First-principles data

We ran r2SCAN+U+rVV10 on the VO[BO<sub>2</sub>F(OH)] (001) surface (space group P-1) and found that its ionization energy is 7.85 eV.
When the Ca<sub>5</sub>Zn<sub>3</sub>Ge<sub>4</sub>O<sub>16</sub> (112) surface (space group P-1) is calculated with r2SCAN meta-GGA, the ionization energy is 6.24 eV.
When the Li<sub>2</sub>CuAl<sub>3</sub>Ge<sub>6</sub>N<sub>12</sub> (010) surface (space group Pc) is calculated with r2SCAN meta-GGA, the ionization energy is 4.79 eV.
We ran r2SCAN meta-GGA on the Ga<sub>4</sub>Sb<sub>2</sub>O<sub>9</sub> (010) surface (space group Pbam) and found that its ionization energy is 6.38 eV.
We ran r2SCAN meta-GGA on the (001) surface of TlMgI3 (space group Pnma) and found that its ionization energy is 6.09 eV.
We ran r2SCAN meta-GGA on the GeS<sub>2</sub> (110) surface (space group Ibam) and found that its ionization energy is 6.66 eV.
We ran r2SCAN meta-GGA on the Os<sub>4</sub>GeSi<sub>5</sub> (102) surface (space group P2<sub>1</sub>2<sub>1</sub>2) and found that its ionization energy is 4.75 eV.
We ran r2SCAN meta-GGA on the Sr<sub>2</sub>BeMnO<sub>5</sub> (010) surface (space group Imma) and found that its ionization energy is 5.23 eV.
When the Sr(NO<sub>3</sub>)<sub>2</sub> (111) surface (space group Pa-3) is calculated with DFT (PBEsol), the ionization energy is 7.59 eV.
We ran r2SCAN+rVV10 on the AlSi<sub>2</sub>C<sub>2</sub>N (310) surface (space group Cmc2<sub>1</sub>) and found that its ionization energy is 5.50 eV.
When the Cu<sub>2</sub>Mo<sub>4</sub>O<sub>13</sub> (010) surface (space group P-1) is calculated with r2SCAN meta-GGA, the ionization energy is 6.75 eV.
When the ScInTe<sub>2</sub> (0001) surface (space group R-3m) is calculated with r2SCAN+rVV10, the ionization energy is 3.61 eV.